formula & case & functional & remark & result \\
\hline
single Au adatom on uncoated GaN(10$\bar{1}$0) & - & transition-state theory on HSE06//r²SCAN+rVV10 with r²SCAN+rVV10's prefactor & the same calculation in r2SCAN+rVV10 missed its lab check on barriers & jump rate per path in the next-easiest direction after the easiest at 25 °C 58 s⁻¹; jump rate per path in the next-easiest direction after the easiest at 100 °C 8700 s⁻¹; jump rate per path in the next-easiest direction after the easiest at 250 °C 2.6e+06 s⁻¹; jump rate per path in the next-easiest direction after the easiest at 400 °C 6.2e+07 s⁻¹ \\
elementary step N$_{2}$* → 2N* on Ru(0001) in the presence of 9.8 NH* per nm² & 1.02 nm² cell & harmonic transition-state theory on RPBE//rev-vdW-DF2 & the layer rearranges into a higher form than its reference, and a lower one may exist; the barrier may be too high, as the path starts above the reactants' lowest state; the reactant is unbound in this method, so this means little & log10(k$_{1}$/s⁻¹), forward step, T = 200 °C -17.4; log10(k$_{1}$/s⁻¹), forward step, T = 300 °C -12.3; log10(k$_{1}$/s⁻¹), forward step, T = 400 °C -8.7 \\